DFT results

GAM run on Ba3PtO4 in I4/mmm finished: volume per atom = 19 Å³ per atom
DFT-PBEsol run on rhombohedral PbSn in R-3m, -1% [1-100] uniaxial strain finished: volume per atom = 38 Å³ per atom